Calculated properties

r2SCAN+rVV10 gives monoclinic I4Zr (space group C2/c) a pressure derivative of the band gap of -238 meV/GPa, a calculated ∂Eg/∂(ln V) of 2.82 eV, a calculated direct band gap deformation potential ∂Eg,dir/∂ln V of 2.82 eV and a bulk modulus of 11.8 GPa.
r2SCAN predicts that monoclinic F8RhSr2 (space group C2/m) has a pressure derivative of the band gap of -3.5 meV/GPa, a calculated ∂Eg/∂(ln V) of 0.21 eV, a calculated direct band gap deformation potential ∂Eg,dir/∂ln V of 0.13 eV, a normalized volume derivative of the magnetic moment, (V/M)(dM/dV) of 0.07 and a bulk modulus of 60.5 GPa.
r2SCAN+rVV10 gives orthorhombic Ca2SnTe3 (space group Immm) a pressure derivative of the band gap of -31.8 meV/GPa, a calculated ∂Eg/∂(ln V) of 1.37 eV, a calculated direct band gap deformation potential ∂Eg,dir/∂ln V of 0.79 eV and a bulk modulus of 43.1 GPa.
r2SCAN gives trigonal F6SnZn2 (space group P-31m) a pressure derivative of the band gap of -59.4 meV/GPa, a calculated ∂Eg/∂(ln V) of 4.39 eV, a calculated direct band gap deformation potential ∂Eg,dir/∂ln V of 3.84 eV and a bulk modulus of 73.9 GPa.
r2SCAN gives orthorhombic B10CaH4Li4O20 (space group Pnc2) a pressure derivative of the band gap of 36.3 meV/GPa, a calculated ∂Eg/∂(ln V) of -2.37 eV, a calculated direct band gap deformation potential ∂Eg,dir/∂ln V of -2.37 eV and a bulk modulus of 65.4 GPa.
r2SCAN+rVV10 gives C8H7KO2S (space group P21/c) a pressure derivative of the band gap of -26.2 meV/GPa, a calculated ∂Eg/∂(ln V) of 0.38 eV, a calculated direct band gap deformation potential ∂Eg,dir/∂ln V of 0.33 eV and a bulk modulus of 14.7 GPa.
r2SCAN gives monoclinic As6BaPt4 (space group C2/c) a pressure derivative of the band gap of 11.0 meV/GPa, a calculated ∂Eg/∂(ln V) of -1.37 eV, a calculated direct band gap deformation potential ∂Eg,dir/∂ln V of -2.02 eV and a bulk modulus of 124 GPa.
r2SCAN+U predicts that Ba3Mn2V4O14F2 (space group C2/m) has a pressure derivative of the band gap of -65.1 meV/GPa, a calculated ∂Eg/∂(ln V) of 3.58 eV, a calculated direct band gap deformation potential ∂Eg,dir/∂ln V of 3.58 eV, a normalized volume derivative of the magnetic moment, (V/M)(dM/dV) of 0.04 and a bulk modulus of 55.0 GPa.